DFT results

Crystal  Space group  System  Theory  Remark  Result
surface reaction CHC(C)N_ads → CHCC_ads + N_ads on CoSi2(110), Co/Si termination  -  -  optB88-vdW//rev-vdW-DF2  the same calculation in rev-vdW-DF2 missed its lab check  activation energy from the adsorbed reactant 1.29 eV
single Ir adatom at an A step (with a square microfacet) of Re(0001)  -  -  transition-state theory on PBEsol with r²SCAN+rVV10's prefactor  the same calculation in r2SCAN+rVV10 missed its lab check on barriers  rate constant k(25 °C) per path for hops along the step's lower edge 7.7e-12 s⁻¹; rate constant k(100 °C) per path for hops along the step's lower edge 4.5e-07 s⁻¹; rate constant k(250 °C) per path for hops along the step's lower edge 0.12 s⁻¹; rate constant k(400 °C) per path for hops along the step's lower edge 120 s⁻¹
ferroelectric lithium tantalate  R3c  Bi-for-Ta substitution  DD-RSH-CAM  this charge state isn't settled  Bi–O nearest-neighbour bond length for charge +2 1.98 angstrom; Bi dopant offset from the lattice site at q = +2 0.26 angstrom; Bi–O nearest-neighbour bond length for charge +1 2.00 angstrom; Bi dopant offset from the lattice site at q = +1 0.18 angstrom; Bi–O nearest-neighbour bond length for charge 0 2.02 angstrom; Bi dopant offset from the lattice site at q = 0 0.05 angstrom
beta-Ga2O3  C2/m  C on O's site next to a vacancy of O, charge -1, spin 1/2, on the O site with 3 Ga at a mean 1.91 Å and the O site with 4 Ga at a mean 2.01 Å, about Cs symmetry, nucleus: O with 3 Ga at 1.83 to 1.95 Å, 3.53 Å from the atom with the most spin, mean of 2 alike  r²SCAN on HSE06 geometries  this charge is never the stable one; in a test radical the isotropic part was over 25% off the all-electron value  isotropic part of the ¹⁷O hyperfine tensor -8.23 MHz; anisotropic ¹⁷O hyperfine coupling constant b (A∥ = a + 2b) -1.58 MHz
fivefold site on the (01-12) surface of GaF3  -  reaction Ga(SCH3)* + F* + CH3SH(g) → Ga(SCH3)2* + HF(g) at a top Ga atom (originally bonded to 5 F), cell area 2.01 nm²  ωB97M-V//r²SCAN+rVV10  not checked against measurements; a state may be metastable  reaction energy of the ligand's uptake -0.04 eV
adsorbate-free (-111) face of monoclinic-phase HfO2  -  band of the antisymmetric Si-C stretch of CH3 bonded to Si (mixed with the rock of CH3 bonded to Si; 2 modes per cell) at the reacting site after the step SiMe3(NMe2) → SiMe3* + NMe2*, simulation cell of 1.3 nm²  PBEsol  not checked against measurements; the product may have lower forms  infrared intensity per cell for polarization perpendicular to the surface 0.1 km/mol
isolated H atom on free-standing pristine single-layer 1H-MoS2  -  -  transition-state theory on rev-vdW-DF2 on r²SCAN+rVV10 geometries  not checked against measurements; the atom probably desorbs more easily than it passes; rough, by a factor of ten or more; no tunnelling  base-10 logarithm of the through-sheet barrier-crossing rate in s⁻¹ (from the landing position, 25 °C) -1.6; base-10 logarithm of the through-sheet barrier-crossing rate in s⁻¹ (from the landing position, 400 °C) 6.6
reaction chd* → cyclo[CH2CHCHCHCHCH]* + H* on Ru(0001) precovered with 1.3 dmpd per nm²  -  1.59 nm² cell, chd: 1,3-cyclohexadiene, dmpd: 2,4-dimethylpentadienyl  r²SCAN+rVV10//rev-vdW-DF2  the same calculation in rev-vdW-DF2 missed its lab check on clean surfaces' barriers  activation energy from the adsorbed reactant 0.18 eV
amorphous phase of In-Ga-Zn-O with 2:3:1 cation stoichiometry  -  O atom (bonded to 1 In, 1 Ga and 1 Zn; 3.70 Å from the defect) at interstitial H (charge -1; as a hydroxyl; nearest metals Ga at 2.3 Å, Zn at 2.5 Å, Zn at 2.8 Å, Ga at 2.9 Å and In at 2.9 Å)  LAK on r²SCAN geometries  such values missed their lab check; a learned potential made the glass; it may ionize in a larger cell; metals trap two of the electrons, and in HSE06 such forms are almost never as stable as charge +1  electric quadrupole coupling constant C_Q of the O-17 nucleus 4.08 MHz
BN  F-43m  B on N's site, net spin 2 μB at charge 0 and 1 μB at charge -1  HSE06  the spin is unsure; such values missed their lab check  Franck–Condon relaxation energy in charge state 0 after a vertical transition from charge state -1 0.74 eV; dimensionless Huang–Rhys coupling constant S for the defect relaxing in charge state 0 from its charge -1 geometry 6.5; ħΩ (charge 0, 0/-1 configuration coordinate) 105 meV; Franck–Condon relaxation energy in charge state -1 after a vertical transition from charge state 0 0.79 eV; dimensionless Huang–Rhys coupling constant S for the defect relaxing in charge state -1 from its charge 0 geometry 6.4; ħΩ (charge -1, 0/-1 configuration coordinate) 116 meV
alpha-Al2O3  R-3c  Mg on Al's site next to N on O's site, charge +2, atom: Mg with 5 O at 1.87 to 2.13 Å and 1 N at 2.13 Å, part of the defect  r²SCAN  -  Mg Bader charge q (ground state) 1.65 e
oxidative addition Ru(CO)4(g) + PH3(g) → RuH(PH2)(CO)4(g)  -  -  ωB97X-D3(BJ)  -  first reactant's Hirshfeld charge on ruthenium 0.13 e; second reactant's reacting P–H bond length 1.42 angstrom; Mayer bond order in reactant 2 of the P–H bond involved in the reaction 0.98; charge on the phosphorus centre in the second reactant by Hirshfeld partitioning 0.02 e
CH3 adsorbed on Si-terminated NiSi2(111) precovered with 5.2 CH3 per nm²  -  A = 1.15 nm²  rev-vdW-DF2  -  nearest-neighbour C_ads–Si_surf distance 1.90 angstrom; C–H bond length in the adsorbate 1.10 angstrom
the reaction Ni(iPr-amd)2(g) + 2 Al(CH3)2Cl(g) + 1/2 H2(g) → NiAl(s) + Al(CH3)Cl2(g) + 2 CH3CH(CH3)NC(CH3)NC(CH3)CH3(g) + 3 CH4(g)  -  iPr-amd: N,N'-diisopropylacetamidinate  RPBE//rev-vdW-DF2  this method missed its lab check, putting depositions too far uphill  reaction energy from total electronic energies -3.11 eV; reaction Gibbs energy at 200 °C with all gaseous species at partial pressures of 1 bar -4.84 eV; reaction Gibbs energy at 300 °C with all gaseous species at partial pressures of 1 bar -5.18 eV; reaction Gibbs energy at 400 °C with all gaseous species at partial pressures of 1 bar -5.51 eV
OH-terminated α-cristobalite SiO2(101) with 4.9 single Si-OH groups per nm²  -  band of the O-H stretch of OH bonded to Si (one mode per cell) at the reacting site after the step Zr-O-H* + HfCl4 → Zr-O-HfCl3* + HCl (earlier: ZrCl4 binds at O-H and loses Cl as HCl, then H2O replaces the grafted group's Cl with OH, releasing HCl (three times)), simulation cell of 1.6 nm²  r²SCAN+rVV10  such values missed their lab check in r2SCAN+rVV10; the product may have lower forms  harmonic wavenumber 3809 cm^-1; anharmonic vibrational frequency in the Morse approximation 3621 cm^-1; harmonic band position after H → D exchange 2774 cm^-1
Mn diffusion along the coincidence interface of Cu(111) with bcc Ta(110)  -  surface cell ratio 14:10, misorientation 10.2°, Ta strain ε1 = 3.1%, ε2 = -2.7%  r²SCAN  this method missed its lab check; an idealized interface  ΔE_seg (reference: most stable solute site in bulk Cu, negative = segregation favored) -0.10 eV